DFT results

[r²SCAN+rVV10] one chromium atom on a suspended hexagonal BN single layer with one nitrogen monovacancy, where it lands from above (remark: this method missed its lab check): z − z_mid, with z_mid the mid-plane of the sheet = 1.61 angstrom